Simulation summary

Within r2SCAN + T-matrix and Boltzmann transport, the N<sub>C</sub> defect in C (Fd-3m, no. 227) (defect charge +1, concentration 1e20 cm⁻³, carrier-phonon scattering not included) (remark: this method missed its lab check on dopants that give free carriers) is found to have a κ<sub>L</sub> (300 K, defect mass perturbation only) of 2230 W/m·K and a lattice thermal conductivity at 300 K with defect scattering from force-constant changes only of 1920 W/m·K.
Within PBEsol (partly with r2SCAN force constants) + T-matrix and Boltzmann transport, Nb on In's site in zinc-blende InP (F-43m) (charge +2, no free-carrier scattering) (remark: the same calculation in r2SCAN missed its lab check on dopants that give free carriers; the defect's scattering is probably a little low; from a small supercell, whose images affect the defect strongly) is found to have a κ<sub>L</sub> at 300 K with 1 × 10¹⁷ defects/cm³ of 51.0 W/m·K, a κ<sub>L</sub> at 300 K with 1 × 10¹⁸ defects/cm³ of 49.4 W/m·K, a phonon contribution to the thermal conductivity at 300 K with 1 × 10¹⁹ defects per cm³ of 39.5 W/m·K, a phononic thermal conductivity at 300 K with 1 × 10²⁰ defects per cubic centimeter of 19.8 W/m·K and a lattice thermal conductivity at 300 K for a defect concentration of 1 × 10²¹ cm⁻³ of 8.24 W/m·K.
Within PBEsol (partly with r2SCAN force constants) + T-matrix and Boltzmann transport, Bi on C's site in 3C-SiC (F-43m) (charge +1, no free-carrier scattering, 1e20 defects/cm³) (remark: the same calculation in r2SCAN missed its lab check on dopants that give free carriers) is found to have a κ<sub>L</sub> (300 K, defect mass perturbation only) of 150 W/m·K.
Within r2SCAN + T-matrix and Boltzmann transport, the Cu<sub>i</sub> defect in corundum (Al<sub>2</sub>O<sub>3</sub>) (defect charge +1, concentration 1e20 cm⁻³, carrier-phonon scattering not included) (remark: this method missed its lab check on dopants that give free carriers; the defect's scattering is probably a little low; rough, as an atom is too loosely held to be harmonic) is found to have a κ<sub>L</sub> (⊥ c, 300 K) of 29.6 W/m·K and a κ<sub>ph</sub>(300 K) along c of 30.8 W/m·K.
Within PBEsol (partly with r2SCAN force constants) + T-matrix and Boltzmann transport, the As<sub>i</sub> defect in β-Si<sub>3</sub>N<sub>4</sub> (P6<sub>3</sub>/m, no. 176) (charge state +2, 1 unpaired electron, free-carrier scattering neglected, defect concentration 1 × 10²⁰ cm⁻³) (remark: the same calculation in r2SCAN missed its lab check on dopants that give free carriers; the defect's scattering is probably a little low; leaves out scattering by the defect's spin or reorientation; this method makes the pure crystal's conductivity far too high; rough, as an atom is too loosely held to be harmonic) is found to have a κ<sub>L</sub> (⊥ c, 300 K) of 69.1 W/m·K and a κ<sub>ph</sub>(300 K) along c of 157 W/m·K.
Within HSE06 (partly with r2SCAN force constants) + T-matrix and Boltzmann transport, the F<sub>i</sub> defect in β-Ga<sub>2</sub>O<sub>3</sub> (C2/m, no. 12) (1 × 10²⁰ defects per cm³ in the -1 charge state, phonon-carrier scattering not included, axes chosen so that b < c < a) (remark: the same calculation in r2SCAN missed its lab check on dopants that give free carriers; the defect's scattering is probably a little low) is found to have a lattice thermal conductivity κ<sub>lat</sub> in the [100] direction at 300 K of 11.0 W/m·K, a lattice thermal conductivity along the b axis at 300 K of 17.0 W/m·K and a lattice contribution to the thermal conductivity normal to both the a and b axes at 300 K of 14.9 W/m·K.
The As<sub>Zn</sub> defect in ZnInGaO<sub>4</sub> (R3m, no. 160) (ordered cell, q = +1, no phonon-electron scattering, n<sub>def</sub> = 1e20 cm⁻³, isotropic average) was studied in r2SCAN + T-matrix and Boltzmann transport (remark: this method missed its lab check on dopants that give free carriers; the real, disordered material conducts heat much less well), where its κ<sub>L</sub> (300 K, defect mass perturbation only) equals 24.6 W/m·K.
Within r2SCAN + T-matrix and Boltzmann transport, the B<sub>N</sub> defect in wurtzite AlN (defect charge -2, concentration 1e20 cm⁻³, carrier-phonon scattering not included) (remark: this method missed its lab check on dopants that give free carriers; the defect's scattering is probably a little low; the change in the bonds probably reaches beyond the atoms calculated) is found to have a κ<sub>L</sub> (⊥ c, 300 K) of 194 W/m·K and a κ<sub>ph</sub>(300 K) along c of 177 W/m·K.
The Se<sub>As</sub> defect in zinc blende GaAs (F-43m, no. 216) (defect charge +1, concentration 1e20 cm⁻³, carrier-phonon scattering not included) was studied in r2SCAN + T-matrix and Boltzmann transport (remark: this method missed its lab check on dopants that give free carriers; the defect's scattering is probably a little low), where its lattice thermal conductivity at 300 K with defect scattering from force-constant changes only equals 38.4 W/m·K.
Within HSE06 (partly with r2SCAN force constants) + T-matrix and Boltzmann transport, the H<sub>i</sub> defect in rutile SnO<sub>2</sub> (P4<sub>2</sub>/mnm, no. 136) (charge state +1, free-carrier scattering neglected, directionally averaged) (remark: the same calculation in r2SCAN missed its lab check on dopants that give free carriers; the defect's scattering is probably a little low) is found to have a κ<sub>L</sub> at 300 K with 1 × 10¹⁷ defects/cm³ of 47.7 W/m·K, a κ<sub>L</sub> at 300 K with 1 × 10¹⁸ defects/cm³ of 47.7 W/m·K, a phonon contribution to the thermal conductivity at 300 K with 1 × 10¹⁹ defects per cm³ of 47.1 W/m·K, a phononic thermal conductivity at 300 K with 1 × 10²⁰ defects per cubic centimeter of 42.6 W/m·K and a lattice thermal conductivity at 300 K for a defect concentration of 1 × 10²¹ cm⁻³ of 26.5 W/m·K.
Within HSE06 (partly with r2SCAN force constants) + T-matrix and Boltzmann transport, the Zr<sub>Hf</sub> defect in monoclinic HfO<sub>2</sub> (P2<sub>1</sub>/c, no. 14) (neutral, 1e20 defects/cm³, axes a < b < c) (remark: the same calculation in r2SCAN missed its lab check; the host's anharmonic force constants fit less well than usual) is found to have a lattice thermal conductivity κ<sub>lat</sub> in the [100] direction at 300 K of 13.0 W/m·K, a lattice thermal conductivity along the b axis at 300 K of 13.8 W/m·K and a lattice contribution to the thermal conductivity normal to both the a and b axes at 300 K of 11.1 W/m·K.
Boron vacancies in c-BN (charge state -3, free-carrier scattering neglected) was studied in HSE06 (partly with r2SCAN force constants) + T-matrix and Boltzmann transport (remark: the same calculation in r2SCAN missed its lab check on dopants that give free carriers; the defect's scattering is probably a little low; a lower structure may have been missed; this charge state may not be the stable one), where its κ<sub>L</sub> at 300 K with 1 × 10¹⁷ defects/cm³ equals 904 W/m·K, its κ<sub>L</sub> at 300 K with 1 × 10¹⁸ defects/cm³ equals 893 W/m·K, its phonon contribution to the thermal conductivity at 300 K with 1 × 10¹⁹ defects per cm³ equals 803 W/m·K, its phononic thermal conductivity at 300 K with 1 × 10²⁰ defects per cubic centimeter equals 486 W/m·K and its lattice thermal conductivity at 300 K for a defect concentration of 1 × 10²¹ cm⁻³ equals 196 W/m·K.